## InAl2S3 in C2/m
HSE06+D3(BJ) results
calculated electronic band gap: 2.17 eV

## Na2PbSnCl6 in R3
HSE06 results
calculated electronic band gap: 4.23 eV

## CsBaCO3F in P-6m2
HSE06 results
calculated electronic band gap: 5.92 eV

## Mg2Zn2CdS5 in Cm
HSE06 results
calculated electronic band gap: 3.29 eV

## ZnSeF in C2, +1.6% biaxial strain in the (001) plane
HLE17 results
calculated electronic band gap: 2.26 eV

## NiAs-type titanium monoselenide, +2% biaxial strain in the (11-20) plane, other dimensions held
HSE06 results
calculated electronic band gap: 0.00 eV

## Sc2AsTe in P6_3/mmc, -1% biaxial strain in the (0001) plane
WC results
calculated electronic band gap: 0.00 eV

## Mg5CdZn2O8 in P4/mmm, at 2.5 GPa
GW (G0W0@r2SCAN) results
calculated electronic band gap: 2.72 eV

## NaNCO in Cmcm
r2SCAN+D3(BJ) results
calculated electronic band gap: 5.09 eV

## Al5As3Sb2 in Imm2, +3% biaxial strain in the (001) plane
HSE06 results
calculated electronic band gap: 1.46 eV

## IrPt in R-3m, on the lattice of IrRh
HSE06 results
calculated electronic band gap: 0.00 eV

## Cu2MgGeSe4 in I-42m
HSE06 results
calculated electronic band gap: 1.31 eV

## MoPd6Zn in P4/mmm
HSE06 results
calculated electronic band gap: 0.00 eV

## NaRhS2 in R-3m
HSE06 results
calculated electronic band gap: 1.58 eV

## Y3Au2Si in P4/mmm
r2SCAN results
calculated electronic band gap: 0.00 eV

## Li2HfCl6 (lithium hafnium chloride) in P-31m
DD-r2SCANH results
calculated electronic band gap: 7.32 eV

## Cu2InAlS4 in I-42m, -1.5% uniaxial strain along [001]
HSE06 results
calculated electronic band gap: 1.77 eV

## Y2Ga2AlSb5 in R3m
HSE06 results
calculated electronic band gap: 0.90 eV

## Sb3Se2 in R-3m, -3.6% biaxial strain in the (0001) plane, other dimensions held
HSE06 results
calculated electronic band gap: 0.00 eV

## wolframite-type indium tantalate
PBEsol results
calculated electronic band gap: 3.64 eV

## Cu3NbS3Se in R3m
LDA results
calculated electronic band gap: 1.53 eV

## LaAuSO2 in P2_1, -3.6% biaxial strain in the (001) plane
HSE06 results
calculated electronic band gap: 2.22 eV

## ScZrZnCd in I4/mmm, on the lattice of YZrZnCd
WC results
calculated electronic band gap: 0.00 eV

## CoNiIn2 in P4/mmm
PBEsol results
calculated electronic band gap: 0.00 eV